Crystal	Case	Functional	Remark	Result
an O vacancy with added 2 F near the interface of amorphous SiO2 on amorphous InGaZnO4	0.3 Å into the amorphous SiO2 from interface 1	r2SCAN	one site in one model; the same calculation in HSE06 missed its lab check	(+1/0) charge transition level above the a-InGaZnO₄ VBM 0.06 eV
oxygen vacancy with incorporated sulfur near the interface between amorphous HfO₂ and the amorphous InGaZnO₄ beneath it	a-InGaZnO₄ side of interface 1, d = 0.8 Å	TASK	one site in one model; a metastable level in HSE06; the glass itself may hold the carrier; includes a wider rearrangement of the stack; the same calculation in HSE06 missed its lab check	(+3/+2) charge transition level above the a-InGaZnO₄ VBM 0.92 eV; (+1/0) charge transition level above the a-InGaZnO₄ VBM 0.31 eV
missing gallium atom with added H near the interface of amorphous Al₂O₃ on amorphous InGaZnO₄	a-InGaZnO₄ side of interface 1, d = 2.2 Å	HISS	one site in one model; a metastable level in HSE06; the passivant doesn't stay bonded at the defect; includes a wider rearrangement of the stack; an unsure charge correction; its depth differs with its charge; the same calculation in HSE06 missed its lab check	(+4/+3) charge transition level above the a-InGaZnO₄ VBM 2.49 eV; (-1/-2) charge transition level above the a-InGaZnO₄ VBM 1.88 eV